palladium silver silicide (Pd5Ag2Si3) [Cmc21, #36] / r2SCAN meta-GGA / volume: 15 Å³/atom
ScV2Re3C4 [P63/mmc] / r2SCAN meta-GGA / volume: 11 Å³/atom
RuNb2O5 [P21/m] / r2SCAN meta-GGA / volume: 14 Å³/atom
bismuth copper selenide (Bi2Cu2Se5) [P-3m1, #164] / r2SCAN+rVV10 / volume: 25 Å³/atom